Computed values

PBE+D3(BJ) gives monoclinic GeSiO<sub>4</sub> in C2, No. 5 (remark: doubtful) a hole mass (harmonic mean over directions) of 8.771 m_e.
LDA gives trigonal Ga<sub>4</sub>TeSe<sub>3</sub> in P3m1, No. 156 (remark: doubtful: the gap is so narrow that the bands may be inverted) a hole mass (harmonic mean over directions) of 0.095 m_e.